crystal & space group & system & theory & calculated widest band gap in the vicinity of the Fermi level [eV] & calculated energy gap between occupied and unoccupied states [eV] & total spin moment per cell [μ_B] & largest atomic spin magnetic moment [μ_B] \\
\hline
sodium gadolinium selenide NaGdSe2 & R-3m & substitutional S impurity at the Se site (S_Se), 12.5% S & HSE06 & 2.354 & 2.354 & 28 & 7.029 \\